Simulation summary

Within r2SCAN meta-GGA, the (11-20) surface plane of Ir3Si2 in R-3c is found to have an electron work function of 5.00 eV. V2Se in P4/nmm was studied in r²SCAN+rVV10, from the optical spectrum, where its Drude plasma energy ħω_p equals 2.23 eV. HfZr2O6 in Imma was studied in r2SCAN meta-GGA, where its B0 equals 188 GPa. Within r²SCAN+U, K2CoO3 in Cmcm is found to have a formation energy from the elements of -1.40 eV per atom. Within r2SCAN meta-GGA, Na3PtIn in P-6m2 is found to have a G-modulus of 10 GPa and an E of 26 GPa. Sr4Ir6O19 in I23 was studied in r2SCAN meta-GGA, where its G-modulus equals 37 GPa and its E equals 100 GPa. KLa2Ga3Ge5As4O2 in Pm was studied in HSE06 hybrid DFT, where its calculated Eg (direct) equals 0.71 eV, its mass per unit volume equals 5.23 g/cm^3 and its decomposition energy (negative if stable) equals 2 meV per atom. Within r2SCAN meta-GGA, GaB2 in P6/mmm is found to have an rms Fermi velocity of 17.39 10⁵ m/s, an a-axis plasma energy ħω_p of 10.67 eV, an unscreened plasma frequency along b of 10.67 eV and a plasma frequency for light polarized along c of 12.05 eV. Within phonons at Γ and the response to a field (r²SCAN), tritin tetraoxide in P42/mbc (temperature: 900, bands: hse06, carriers: holes, doping: 19) is found to have a total (electronic + ionic) dielectric constant passed to AMSET of 13.1 and an effective polar phonon frequency in energy units of 52 meV. Within Boltzmann equation in r²SCAN, with Ge's mass set to 28.1, Be7GeN6 in C222 (temperature: 300, mass of: Ge, mass: 28.1) is found to have a directionally averaged κL at room temperature from the r2SCAN phonon BTE with one element's mass altered of 45.16 W/(m K), a lattice thermal conductivity along the most conductive direction at room temperature (BTE, r2SCAN, atomic mass of one element changed) of 48.88 W/(m K), a smallest principal component of the lattice thermal conductivity tensor at room temperature from the Boltzmann transport equation with r²SCAN and a modified mass for one element of 41.28 W/(m K), a lattice thermal conductivity anisotropy κ_max/κ_min at room temperature with one element's mass changed (BTE, r2SCAN) of 1.18, a mean phonon thermal conductivity of the isotopically pure crystal at room temperature from the Boltzmann transport equation in r2SCAN, with the mass of one element altered of 45.93 W/(m K) and a mean phonon Γ/ω at room temperature (r2SCAN BTE, atomic mass of one species altered) of 0.56 %. SrBe11As2P6 in I-4m2 was studied in r²SCAN+rVV10, where its G-modulus equals 65 GPa and its E equals 157 GPa. NbO(PO4) in Pna21 was studied in r2SCAN meta-GGA, where its calculated Eg (direct) equals 3.64 eV. Within r2SCAN meta-GGA, frankdicksonite (barium difluoride) (temperature: 300) is found to have a phonon thermal conductivity κph in the direction where it is highest, from the Boltzmann equation with r2SCAN at room temperature of 7.98 W/(m K), a mean κ_lat at room temperature with no phonon–isotope scattering (r2SCAN phonon BTE) of 8.00 W/(m K), a four-phonon contribution to the total scattering rate of heat-carrying phonons at room temperature (BTE, r2SCAN) of 8.4 %, a phonon MFP at 50% of cumulative κL at room temperature from the Boltzmann transport equation with r2SCAN of 49.5 nm, a lattice thermal conductivity κa at room temperature from r2SCAN BTE calculations of 7.98 W/(m K) and a lattice thermal conductivity along the b axis at room temperature (BTE, r2SCAN) of 7.98 W/(m K). In the lab, it shows a thermal conductivity of 0.109 W/(cm K) (single crystal, 305 K). Within r2SCAN meta-GGA, Ti3B2N2 in R-3m is found to have a mass per unit volume of 5.05 g/cm^3, a cohesive energy of 6.69 eV per atom and a N(EF) of 0.238 per eV per atom. ScZr2Ir2AgSnSb2 in Imm2 was studied in HSEsol, where its atomic volume equals 20.9 Å^3/atom. Within HSE06 hybrid DFT, dibismuth tritelluride in R-3m is found to have a HSE06 conduction-band complexity factor of 8.4, a smallest principal electron effective mass (HSE06) of 0.09 m_0, a me* (HSE06, heaviest direction) of 0.31 m_0, a smallest HSE06 direct gap between the first and second conduction bands near the band edge of 0.47 eV, an assured electron complexity factor (HSE06) of 8.4 and an assured electron density-of-states effective mass (HSE06) of 0.50 m_0.